Hf6Fe5Co (Immm) was studied in GGA-PBEsol, where its lattice constant a equals 4.393 Å, its lattice constant b equals 6.187 Å, its lattice constant c equals 13.17 Å, its density equals 13.07 g/cm³, its mean distance to the nearest neighbour equals 2.678 Å and its shortest distance between two atoms equals 2.675 Å.
Within r²SCAN, a (110)-oriented surface of Sc4Te4Se (C2/m) (11.3 Å film) is found to have a surface energy of 0.96 J/m².
Within r2SCAN+SOC, the point defect Zr_La (next to 4 Ag, 6 La and 4 Zn) in La4AgZn3 (P4/mmm) (1 in 16) (remark: doubtful: it includes the strain energy of another functional's geometry) is found to have a substitution energy of 0.66 eV.
Within DFT-LDA, a (010)-oriented surface of KAsF6 (C2/m) (11.5 Å film) is found to have an electron affinity of 4.22 eV.